DFT-HSE06 gives Mn4Rh4Co3IrSi4 (P-43m) (remark: doubtful: it includes the strain energy of another functional's geometry) a mixing enthalpy with respect to F-43m MnRhCoSi and F-43m MnRhIrSi of -14.41 meV atom⁻¹.